r2SCAN meta-GGA gives AlAg3Ca2 (P63/mmc, #194) a shortest Ag–Al distance of 2.79 Å and a shortest Ca–Ag distance of 3.20 Å.
r²SCAN+rVV10 predicts that La4Ca2Sb3N2 (I4/mmm, #139) has a shortest Ca–N distance of 2.38 Å, a shortest La–N distance of 2.50 Å, a shortest Ca–Sb distance of 3.18 Å and a shortest La–Sb distance of 3.35 Å.